* KI (Fm-3m): PBE+D3 (remark: of the electrons alone, at long wavelengths) refractive index (RI) 1.71, optical birefringence 0.000; vs observed: refractive index 1.631 (cubic, single crystal, at 2000 nm, 298 K)
* lawrencite (ferrous chloride) (R-3m, rhombohedral), structure optimized with r2SCAN+rVV10+U: r2SCAN+U+rVV10 with independent particles and HSE06's gap, at long wavelengths refractive index (RI) 1.89, optical birefringence 0.0847; vs observed: refractive index 1.567 (lawrencite, at 589 nm, hexagonal crystal)
* BaGa2Ge2O8 (P21/c): PBE+D3 (remark: of the electrons alone, at long wavelengths) refractive index (RI) 1.76, optical birefringence 0.0282
* rock-salt MgS (Fm-3m): r²SCAN (remark: of the electrons alone, at long wavelengths) refractive index (RI) 2.19; vs observed: refractive index 2.271 (B1, at 589 nm)
* tetragonal strontium copper oxychloride (I4/mmm, tetragonal): B3LYP (remark: of the electrons alone, at long wavelengths) refractive index (RI) 1.95, optical birefringence 0.237
* rock-salt BaO (Fm-3m): revPBE+D3 (remark: of the electrons alone, at long wavelengths) refractive index (RI) 2.04, optical birefringence 0.000; vs observed: refractive index 1.98 (at 589.3 nm, 293 K)
* rutile magnesium fluoride: r2SCAN+D3 (remark: of the electrons alone, at long wavelengths) refractive index (RI) 1.40, optical birefringence 0.0125; vs observed: refractive index 1.38 (tetragonal, anisotropic), size of the birefringence 0.012 (single crystal, green light, optically positive)
* gamma'-Bi2MoO6: HSE06+D3 (remark: D3 may have made this false; of the electrons alone, at long wavelengths) refractive index (RI) 2.20, optical birefringence 0.0242